formula & system & theory & remark & result \\
\hline
bare Ta(110) surface & ordered monolayer of the phosphonic acid C10H6F17O3P (R-PO(OH)2 → RPO3* + H2, R = 1H,1H,2H,2H-perfluorodecyl), grafting density 3.26 molecules/nm², 1 per simulation cell & rev-vdW-DF2 & this kind of calculation missed its lab check & monolayer thickness (from the uncoated surface's top atom to the molecules', not counting H) 14.4 Å \\
gas-phase dissociative electron attachment e⁻ + Hf(NMe2)3(OAc) → Hf(NMe2)2(OAc) + NMe2⁻ & - & r2SCAN-D4//ωB97X-D3(BJ) & not checked against measurements & thermochemical threshold energy at 0 K 3.53 eV \\